DFT results

## Rb2CrSe3 in Cmcm
DFT-r2SCAN results
total magnetic moment per atom: 0.33 μB per atom